Calculated properties

Crystal, Symmetry, System, Functional, Result
ordered GaTe0.5Se0.5, "P-6m2, hexagonal", -, r2SCAN+D3(BJ), average nearest-neighbor distance ⟨dNN⟩ 2.495 Å; cell parameter a 3.918 Å; c 33.04 Å; average Ga-site bond length (4 nearest neighbors) 2.530 Å
B2AlP2As, P3m1, +1.2% uniaxial strain along [0001], DFT-PBE, E_strain 1.748 meV/atom; uniaxial stress σ (positive in tension) 3.205 GPa